Computed values

clean 2×1-reconstructed Si(001) surface, band of the As-H stretch of AsH2 bonded to Si (the lower in wavenumber of 2 such; one mode per cell) at the reacting site after the step AsH3(g) → AsH2* + H* (at the two atoms of one dimer (bare Si and bare Ge)), cell area 2.4 nm² by PBEsol (remark: the product may have lower forms) → mean bond distance of the stretching bonds 1.542 Å
hydroxylated α-cristobalite SiO₂(101) (single silanols, 4.9 OH/nm²), band of the antisymmetric C-H stretch of CH3 bonded to O (4 modes per cell) at the reacting site after the step O-H* + SiPh(OMe)3 → O-SiPh(OMe)2* + MeOH, cell area 1.6 nm² by PBEsol (remark: the product may have lower forms) → mean bond distance of the stretching bonds 1.103 Å
(0001) face of beta-Si₃N₄ carrying 6.0 NH₂ sites and 6.0 NH sites per nm², band of the symmetric N-C stretch of CH3 bonded to N (mixed with the rock of CH3 bonded to N; one mode per cell) at the reacting site after the step N-H* + SiMe2(NMe2)2 → N-SiMe2(NMe2)* + HNMe2, cell area 1.5 nm² by r2SCAN+rVV10 (remark: the product may have lower forms) → mean bond distance of the stretching bonds 1.452 Å, longitudinal interatomic force constant (Cartesian IFC) of the bond 20.6 eV/Å², fraction of the band's vibrational character from the assigned motion 43 %
hydroxylated α-Al2O3(0001), with 15.3 bridging OH per nm², band of the C-C stretch of CH bonded to two C (the higher in wavenumber of 2 such; one mode per cell) at the reacting site after the step O-H* + Hf(MeCp)2Me(OMe) → O-Hf(MeCp)2(OMe)* + CH4, 1.4 nm² cell by rev-vdW-DF2 (remark: the product may have lower forms) → mean bond distance of the stretching bonds 1.389 Å
(-111)-oriented monoclinic HfO₂ with a bare surface, band of the Hf-Cl stretch of Cl bonded to Hf (one mode per cell) at the reacting site after the step HfCl4 → HfCl3* + Cl*, cell area 1.3 nm² by rev-vdW-DF2 (remark: the product may have lower forms) → mean bond distance of the stretching bonds 2.318 Å